An O atom (bonded to 1 Ga and 2 Zn; 1.76 Å from the defect) at interstitial H (charge +1; as a hydroxyl; nearest metals Ga at 2.4 Å, Ga at 2.5 Å, Zn at 2.9 Å, Zn at 3.1 Å and Ga at 3.2 Å) in amorphous InGaZnO4 of low density (5.24 g/cm³) was studied in DFT-r2SCAN (remark: such values missed their lab check; a learned potential made the glass), where its ¹⁷O C_Q equals 3.29 MHz and its quadrupolar asymmetry equals 0.61.
Within DFT-r2SCAN, an O atom (bonded to 3 Ga and 1 Zn; 2.52 Å from the defect) at an O vacancy holding one H (charge +1; as H on metal; the missing O was bonded to 3 Ga and 1 Zn; nearest metals Ga at 1.8 Å, Ga at 2.2 Å, Ga at 2.3 Å, Zn at 2.3 Å and Ga at 2.9 Å) in amorphous oxide with a metal composition of In:Ga:Zn = 1:3:2 (remark: such values missed their lab check; a learned potential made the glass) is found to have a ¹⁷O C_Q of -2.83 MHz and a quadrupolar asymmetry of 0.75.
Within DFT-r2SCAN, an O atom (bonded to 2 In and 1 Ga; 3.17 Å from the defect) at interstitial H (charge -1; as a hydroxyl; nearest metals Ga at 2.4 Å, In at 2.5 Å, Ga at 3.0 Å, In at 3.3 Å and Ga at 3.3 Å) in amorphous oxide with a metal composition of In:Ga:Zn = 1:2:1 (remark: such values missed their lab check; a learned potential made the glass; metals trap two of the electrons, and in HSE06 such forms are almost never as stable as charge +1; includes a lasting rearrangement of the glass) is found to have a ¹⁷O C_Q of 5.04 MHz and a quadrupolar asymmetry of 0.64.